Calculated properties

AFQMC predicts that CFN (Imm2) has an atomization energy per atom of 4.473 eV atom⁻¹.
AFQMC gives carbon diselenide (R$\bar{3}$m) an atomization energy per atom of 3.533 eV atom⁻¹.
AFQMC gives ZnAl2SnN4 (Pm) (Pm order with 46% unlike pairs) an atomization energy per atom of 4.726 eV atom⁻¹.
AFQMC predicts that arsenic sulfoiodide (P$\bar{1}$) has an atomization energy per atom of 2.640 eV atom⁻¹.
AFQMC predicts that SnSi$_5$N$_8$ (F$\bar{4}$3m) has an atomization energy per atom of 5.584 eV atom⁻¹.
AFQMC predicts that CBrN (I4mm) has an atomization energy per atom of 4.095 eV atom⁻¹.